First-principles data

When Ti6Cd2Cu (Fmmm) (+0.75% uniaxial strain along [010]) is calculated with DFT (r2SCAN), the longest distance from Cu to its first shell of neighbours is 3.015 Å.
We ran DFT (r2SCAN) on wurtzite-stannite Cu2CdSiS4 (-1.5% uniaxial strain along [010]) and found that its longest distance from Cu to its first shell of neighbours is 2.315 Å and its mean transverse strain is 0.454 %.
When Cu2SiS3 (Cmc21) (+2.25% biaxial strain in the (010) plane) is calculated with DFT (r2SCAN), the longest distance from Cu to its first shell of neighbours is 2.339 Å and the strain normal to the (010) plane is -1.716 %.